Formula	Symmetry	Functional	Total magnetic moment per atom [μB per atom]
RuVO5	P4/n	r2SCAN+rVV10	0.0